DFT results

| Crystal | Case | Theory | Remark | Result |
|---|---|---|---|---|
| (Sr, Hf)-codoped w-AlN with Sr on 25% and Hf on 25% of cation sites | stress-free, Al₂₄Sr₁₂Hf₁₂N₄₈ SQS supercell, one configuration, monodomain | HSE | not checked against measurements | piezoelectric constant e33 1.66 C/m²; piezoelectric constant e31 -0.41 C/m²; piezoelectric constant e15 -0.29 C/m²; piezoelectric constant e31,f of a clamped film -1.46 C/m² |
| silicon-doped wurtzite AlN (6.25% of the cation sites) with 2.08% compensating cation vacancies | (0001) film, +1% biaxial strain, one Al₄₄Si₃N₄₈ SQS, single-domain | GGA-PBEsol | not checked against measurements | piezoelectric constant e33 1.80 C/m²; piezoelectric constant e31 -0.57 C/m²; piezoelectric constant e15 -0.28 C/m²; piezoelectric constant e31,f of a clamped film -1.15 C/m² |
| polar orthorhombic (Pca21) Hf₀.₅Zr₀.₅O₂ with Y on 12.5% of the cation sites and Ta on 12.5% of the cation sites | stress-free, one Hf₁₂Zr₁₂Y₄Ta₄O₆₄ SQS, monodomain, 1 = long axis, 3 = polarization direction with fluorite as the nonpolar reference | HSE | not checked against measurements | piezoelectric constant e33 -1.55 C/m²; piezoelectric constant e31 -2.42 C/m²; piezoelectric constant e32 -1.72 C/m²; piezoelectric constant e15 -0.39 C/m²; piezoelectric constant e24 0.60 C/m² |
| Pca2₁ HfO₂ with 6.25% Sc on cation sites, compensated by vacancies on 1.56% of O sites | film orientation (001), biaxial strain +1%, alloy model: one Hf₃₀Sc₂O₆₃ SQS, domain state: single, tensor axes: 1 = long axis, 3 = P direction from the fluorite reference | GGA-PBEsol | not checked against measurements | piezoelectric constant e33 -1.50 C/m²; piezoelectric constant e31 -1.86 C/m²; piezoelectric constant e32 -1.40 C/m²; piezoelectric constant e15 -0.34 C/m²; piezoelectric constant e24 0.57 C/m² |
| scandium-doped wurtzite AlN (8.33% of cation sites) | (0001) film, +2% biaxial strain, one Al₄₄Sc₄N₄₈ SQS, single-domain | DFT-LDA | not checked against measurements | piezoelectric constant e33 2.44 C/m²; piezoelectric constant e31 -0.62 C/m²; piezoelectric constant e15 -0.21 C/m²; piezoelectric constant e31,f of a clamped film -1.77 C/m² |
| erbium-doped wurtzite GaN (41.7% of cation sites) | stress-free, Ga₂₈Er₂₀N₄₈ SQS supercell, one configuration, monodomain | r²SCAN | not checked against measurements | piezoelectric constant e33 1.83 C/m²; piezoelectric constant e31 -0.57 C/m²; piezoelectric constant e15 -0.29 C/m²; piezoelectric constant e31,f of a clamped film -1.69 C/m² |
| Ca-doped polar orthorhombic (Pca2_1) Hf₀.₅Zr₀.₅O₂ with Ca on 3.12% of cation sites, compensating vacancies on 1.56% and uncompensated vacancies on 3.12% of the O sites | stress-free, one Zr₁₆Hf₁₅CaO₆₁ SQS, monodomain, 1 = long axis, 3 = polarization direction with fluorite as the nonpolar reference | GGA-PBEsol | not checked against measurements | piezoelectric constant e33 -1.16 C/m²; piezoelectric constant e31 -1.00 C/m²; piezoelectric constant e32 -1.28 C/m²; piezoelectric constant e15 -0.04 C/m²; piezoelectric constant e24 0.76 C/m² |
| polar orthorhombic (Pca21) Hf0.5Zr0.5O2 with Be on 6.25% of the cation sites and compensating vacancies on 3.12% of the O sites | stress-free, one quasi-random Hf15Zr15Be2O62 cell, single domain, axis 1 the long one and 3 along the polarization as counted from fluorite | r²SCAN+rVV10 | not checked against measurements | piezoelectric constant e33 -0.59 C/m²; piezoelectric constant e31 -0.83 C/m²; piezoelectric constant e32 -1.01 C/m²; piezoelectric constant e15 0.03 C/m²; piezoelectric constant e24 0.77 C/m² |
| polar orthorhombic (Pca21) Hf₀.₅Zr₀.₅O₂ with Ge on 6.25% of the cation sites | film orientation (001), biaxial strain -2%, alloy model: one Hf₁₅Zr₁₅Ge₂O₆₄ SQS, domain state: single, tensor axes: 1 = long axis, 3 = P direction from the fluorite reference | GGA-PBEsol | not checked against measurements | piezoelectric constant e33 -1.07 C/m²; piezoelectric constant e31 -1.43 C/m²; piezoelectric constant e32 -1.85 C/m²; piezoelectric constant e15 -0.16 C/m²; piezoelectric constant e24 0.88 C/m² |
| (Ca, Ti)-codoped w-GaN with Ca on 16.7% and Ti on 16.7% of cation sites | (0001) film, +2% biaxial strain, one Ga₃₂Ca₈Ti₈N₄₈ SQS, single-domain | DFT-LDA | not checked against measurements | piezoelectric constant e33 1.67 C/m²; piezoelectric constant e31 -0.31 C/m²; piezoelectric constant e15 -0.18 C/m²; piezoelectric constant e31,f of a clamped film -1.15 C/m² |
| polar orthorhombic Hf₀.₅Zr₀.₅O₂ (space group Pca2₁) | film orientation (111), biaxial strain -3%, alloy model: one Hf₁₆Zr₁₆O₆₄ SQS, domain state: single, tensor axes: 1 = long axis, 3 = P direction from the fluorite reference | GGA-PBEsol | not checked against measurements | piezoelectric constant e33 -2.24 C/m²; piezoelectric constant e31 -1.09 C/m²; piezoelectric constant e32 -1.84 C/m²; piezoelectric constant e15 -0.13 C/m²; piezoelectric constant e24 0.82 C/m² |
| wurtzite AlN with In on 4.17% of the cation sites and Y on 4.17% of the cation sites | stress-free, one quasi-random Al44In2Y2N48 cell, single domain | GGA-PBEsol | not checked against measurements | piezoelectric constant e33 1.63 C/m²; piezoelectric constant e31 -0.66 C/m²; piezoelectric constant e15 -0.36 C/m²; piezoelectric constant e31,f of a clamped film -1.21 C/m² |